- MgTiGa$_{2}$ in No. 123: MS2 energy of formation -0.35 eV/atom